Computed values

surface reaction CH3CH_ads → CH3_ads + CH_ads over Ru(10-15) by rev-vdW-DF2 (remark: this method missed its lab check) => activation barrier relative to the adsorbed reactant 0.88 eV
gaseous VS2⁺, triplet, rearranged, cation of: vanadium disulfide by ωB97X-D3(BJ) => ZPE 0.080 eV